{"compound": "gas-phase reaction BBr2NH2 + NH3 → BBr(NH2)2 + HBr", "method": "ωB97M-V//ωB97X-D3(BJ)", "heat of reaction ΔH at 298 K [kJ mol⁻¹]": -29.3, "free enthalpy of reaction ΔrG at 100 °C and 1 bar [kJ mol⁻¹]": -27.8, "free enthalpy of reaction ΔrG at 200 °C and 1 bar [kJ mol⁻¹]": -27.7, "free enthalpy of reaction ΔrG at 300 °C and 1 bar [kJ mol⁻¹]": -27.7, "free enthalpy of reaction ΔrG at 400 °C and 1 bar [kJ mol⁻¹]": -27.9}
{"compound": "bimolecular gas-phase exchange IrCl(CO)3 + Al(C2H5)3 → Ir(C2H5)(CO)3 + Al(C2H5)2Cl", "method": "CCSD(T)//ωB97X-D3(BJ)", "remark": "not checked against measurements", "heat of reaction ΔH at 298 K [kJ mol⁻¹]": -65.4}
{"compound": "the gas-phase abstraction Cu(P(CH3)3)(acac) + NH2 → Cu(P(CH2)(CH3)2)(acac) + NH3", "system": "acac: acetylacetonate", "method": "r2SCAN-D4//ωB97X-D3(BJ)", "remark": "the same calculation in ωB97M-V missed its lab check on transition metals' reaction enthalpies", "heat of reaction ΔH at 298 K [kJ mol⁻¹]": -42.5}
{"compound": "gas-phase reaction between Ta(CH3)3Cl2 and atomic F yielding Ta(CH2)(CH3)2Cl2 and HF by abstraction", "method": "PBE0-D3(BJ)//ωB97X-D3(BJ)", "remark": "the same calculation in ωB97M-V missed its lab check on transition metals' reaction enthalpies", "heat of reaction ΔH at 298 K [kJ mol⁻¹]": -156.4}
{"compound": "the gas-phase abstraction SiH3N(CH3)2 + O → SiH3N(CH2)(CH3) + OH", "method": "PBE0-D3(BJ)//ωB97X-D3(BJ)", "heat of reaction ΔH at 298 K [kJ mol⁻¹]": -53.9}
{"compound": "bimolecular gas-phase exchange SiHCl3 + BBr3 → SiBrCl3 + BHBr2", "method": "PBE0-D3(BJ)//ωB97X-D3(BJ)", "remark": "not checked against measurements", "heat of reaction ΔH at 298 K [kJ mol⁻¹]": -16.5}
{"compound": "the gas-phase abstraction GeH4 + Br → GeH3 + HBr", "method": "ωB97M-V//ωB97X-D3(BJ)", "heat of reaction ΔH at 298 K [kJ mol⁻¹]": -3.5, "free enthalpy of reaction ΔrG at 100 °C and 1 bar [kJ mol⁻¹]": -17.0, "free enthalpy of reaction ΔrG at 200 °C and 1 bar [kJ mol⁻¹]": -20.7, "free enthalpy of reaction ΔrG at 300 °C and 1 bar [kJ mol⁻¹]": -24.4, "free enthalpy of reaction ΔrG at 400 °C and 1 bar [kJ mol⁻¹]": -28.1}
{"compound": "RuF5 + SiCl2 → Ru(SiCl2F)F4 (insertion, gas phase)", "method": "r2SCAN-D4//ωB97X-D3(BJ)", "remark": "the same calculation in ωB97M-V missed its lab check on transition metals' reaction enthalpies; a species has a lower, rearranged form", "heat of reaction ΔH at 298 K [kJ mol⁻¹]": -410.5}
{"compound": "gas-phase protolysis WH(NH2)Cp2 + NH3 → W(NH2)2Cp2 + H2", "method": "PBE0-D3(BJ)//ωB97X-D3(BJ)", "remark": "the same calculation in ωB97M-V missed its lab check on transition metals' reaction enthalpies", "heat of reaction ΔH at 298 K [kJ mol⁻¹]": 49.9}
{"compound": "gas-phase reaction between B(CH3)3 and atomic F yielding B(CH2)(CH3)2 and HF by abstraction", "method": "PW6B95-D3(BJ)//ωB97X-D3(BJ)", "heat of reaction ΔH at 298 K [kJ mol⁻¹]": -159.8}
{"compound": "CrO2Cl2 + SiF2 → CrO2(SiClF2)Cl (insertion, gas phase)", "method": "CCSD(T)//ωB97X-D3(BJ)", "remark": "the same calculation in ωB97M-V missed its lab check on transition metals' reaction enthalpies; a species has a lower, rearranged form", "heat of reaction ΔH at 298 K [kJ mol⁻¹]": -181.9}
{"compound": "bimolecular gas-phase exchange HfF4 + BCl3 → HfClF3 + BCl2F", "method": "r2SCAN-D4//ωB97X-D3(BJ)", "remark": "not checked against measurements", "heat of reaction ΔH at 298 K [kJ mol⁻¹]": -39.1}
{"compound": "gas-phase abstraction Ru(acac)2(CO)2 + OH → Ru(CH3C(O)CHC(CH2)O)(acac)(CO)2 + H2O", "system": "acac: acetylacetonate", "method": "PBE0-D3(BJ)//ωB97X-D3(BJ)", "remark": "the same calculation in ωB97M-V missed its lab check on transition metals' reaction enthalpies", "heat of reaction ΔH at 298 K [kJ mol⁻¹]": -97.6}
{"compound": "gas-phase reaction SiH3N(CH3)2 + CH3CH2OH → SiH3OCH2CH3 + HN(CH3)2", "method": "PBE0-D3(BJ)//ωB97X-D3(BJ)", "heat of reaction ΔH at 298 K [kJ mol⁻¹]": -38.2}
{"compound": "gas-phase reaction SnClI3 + HI → SnI4 + HCl", "method": "CCSD(T)//ωB97X-D3(BJ)", "heat of reaction ΔH at 298 K [kJ mol⁻¹]": -24.8}
{"compound": "the gas-phase oxidative addition RhCl(CO)2 + Cl2 → RhCl3(CO)2", "method": "CCSD(T)//ωB97X-D3(BJ)", "remark": "the same calculation in ωB97M-V missed its lab check on transition metals' reaction enthalpies", "heat of reaction ΔH at 298 K [kJ mol⁻¹]": -142.0}
{"compound": "the gas-phase ligand exchange Sn(N(CH3)2)4 + AlCl3 → Sn(N(CH3)2)3Cl + Al(N(CH3)2)Cl2", "method": "r2SCAN-D4//ωB97X-D3(BJ)", "remark": "not checked against measurements", "heat of reaction ΔH at 298 K [kJ mol⁻¹]": -51.0}
{"compound": "gas-phase abstraction Rh(MeCp)(chd) + CH3 → Rh(cyclo[C(CH2)CHCHCHCH])(chd) + CH4", "system": "chd: 1,3-cyclohexadiene", "method": "PBE0-D3(BJ)//ωB97X-D3(BJ)", "remark": "the same calculation in ωB97M-V missed its lab check on transition metals' reaction enthalpies", "heat of reaction ΔH at 298 K [kJ mol⁻¹]": -58.8}
{"compound": "bimolecular gas-phase exchange WCl5 + Ga(CH3)3 → W(CH3)Cl4 + Ga(CH3)2Cl", "method": "CCSD(T)//ωB97X-D3(BJ)", "remark": "not checked against measurements; strong spin-orbit coupling is left out", "heat of reaction ΔH at 298 K [kJ mol⁻¹]": -58.2}
{"compound": "bimolecular gas-phase exchange Ta(CH3O)5 + AlCl3 → Ta(CH3O)4Cl + Al(CH3O)Cl2", "method": "PW6B95-D3(BJ)//ωB97X-D3(BJ)", "remark": "not checked against measurements", "heat of reaction ΔH at 298 K [kJ mol⁻¹]": -18.4}
{"compound": "gas-phase reaction SiClI(CH3)2 + HI → SiClI2CH3 + CH4", "method": "r2SCAN-D4//ωB97X-D3(BJ)", "heat of reaction ΔH at 298 K [kJ mol⁻¹]": -68.3}
{"compound": "formation of RhH2I(PF3)3 from RhH(PF3)3 and HI by gas-phase oxidative addition", "method": "PW6B95-D3(BJ)//ωB97X-D3(BJ)", "remark": "the same calculation in ωB97M-V missed its lab check on transition metals' reaction enthalpies", "heat of reaction ΔH at 298 K [kJ mol⁻¹]": -101.0}
{"compound": "the gas-phase ligand exchange SiH3I + AlH3 → SiH4 + AlH2I", "method": "ωB97M-V//ωB97X-D3(BJ)", "remark": "not checked against measurements", "heat of reaction ΔH at 298 K [kJ mol⁻¹]": -75.1, "free enthalpy of reaction ΔrG at 100 °C and 1 bar [kJ mol⁻¹]": -74.8, "free enthalpy of reaction ΔrG at 200 °C and 1 bar [kJ mol⁻¹]": -74.7, "free enthalpy of reaction ΔrG at 300 °C and 1 bar [kJ mol⁻¹]": -74.6, "free enthalpy of reaction ΔrG at 400 °C and 1 bar [kJ mol⁻¹]": -74.4}
{"compound": "addition reaction MoO2Br2 + HCOOH → MoO(HCOO)(OH)Br2 in the gas phase", "method": "PW6B95-D3(BJ)//ωB97X-D3(BJ)", "remark": "not checked against measurements", "heat of reaction ΔH at 298 K [kJ mol⁻¹]": 2.7}